Simulation summary

Compound & Symmetry & Theory & Result \\
\hline
La6Si2PBr3 & C2/m & r2SCAN+rVV10 & La 5d orbital occupancy per atom 2.1; centroid of the occupied La 5d PDOS (E_F = 0) -2.33 eV; La 4f orbital occupancy per atom 0.1; centroid of the occupied La 4f PDOS (E_F = 0) -2.02 eV; Si 3p orbital occupancy per atom 2.9; centroid of the occupied Si 3p PDOS (E_F = 0) -1.60 eV \\
TaLiNa2Se4 & P-42m & r2SCAN+rVV10 & hole eff. mass (ab plane) 5.1 m_e; m*_h,∥c 1.6 m_e \\